- Ta$_{4}$Ir$_{5}$ in I4/mmm, tetragonal: r2SCAN Im ε$_{inter}$ at ħω = 3 eV 26, Im ε$_{inter}$ at ħω = 5 eV 17
- ScPd$_{4}$Ag$_{3}$ in I4/mmm, tetragonal: r2SCAN Im ε$_{inter}$ at ħω = 0.5 eV 49, Im ε$_{inter}$ at ħω = 0.75 eV 69, Im ε$_{inter}$ at ħω = 1 eV 32, Im ε$_{inter}$ at ħω = 1.25 eV 22, Im ε$_{inter}$ at ħω = 1.5 eV 24, Im ε$_{inter}$ at ħω = 2 eV 23
- MoRu in C2/m, monoclinic: r2SCAN Im ε$_{inter}$ at ħω = 3 eV 31, Im ε$_{inter}$ at ħω = 5 eV 15
- Pd$_{4}$Pt in I4/m, tetragonal: r2SCAN Im ε$_{inter}$ at ħω = 0.5 eV 103, Im ε$_{inter}$ at ħω = 0.75 eV 59, Im ε$_{inter}$ at ħω = 1 eV 45, Im ε$_{inter}$ at ħω = 1.25 eV 36, Im ε$_{inter}$ at ħω = 1.5 eV 31, Im ε$_{inter}$ at ħω = 2 eV 18